detailed balance with unit sticking on optB88-vdW//rev-vdW-DF2 run on Si3H8(ads) on hex. MoSi2(10-11) (Si-term.) (remark: the same calculation in rev-vdW-DF2 missed its lab check on binding energies) finished: log10 of the desorption rate constant in s⁻¹ at 200 °C = 10.1, log10 of the desorption rate constant in s⁻¹ at 300 °C = 11.1, log10 of the desorption rate constant in s⁻¹ at 400 °C = 11.8
detailed balance with unit sticking on RPBE//rev-vdW-DF2 run on HCHO on the (111) surface of molybdenum (remark: the same calculation in rev-vdW-DF2 missed its lab check on binding energies) finished: log10 of the desorption rate constant in s⁻¹ at 200 °C = 1.8, log10 of the desorption rate constant in s⁻¹ at 300 °C = 4.4, log10 of the desorption rate constant in s⁻¹ at 400 °C = 6.2
detailed balance with unit sticking on rev-vdW-DF2 run on CH3CH2CH3 on the (10-11) surface of ruthenium (remark: this method missed its lab check on binding energies) finished: log10 of the desorption rate constant in s⁻¹ at 200 °C = 10.6, log10 of the desorption rate constant in s⁻¹ at 300 °C = 11.3, log10 of the desorption rate constant in s⁻¹ at 400 °C = 11.9